Crystal	Space group	System	Theory	Result
CoLaPdSb2	P4/nmm	-	MACE-MPA-0 (machine-learned potential)	lowest optical phonon at the zone centre (negative if imaginary) 37.23 cm⁻¹
HfSTe5Zr2	Cm	two-dimensional crystal, 1 layer	r2SCAN+D3(BJ)	theoretical band gap 0.00 eV
Ca2Pt2Cd	-	(010) film, about 9 Å thick, with Ni for the outermost Pt	DFT-PBEsol	density of states within about 0.2 eV of the Fermi level 0.474 states/eV per atom
NSc2Sn (10-10) surface	P6_3/mmc	14.1 Å film	r2SCAN+SOC	theoretical band gap 0.00 eV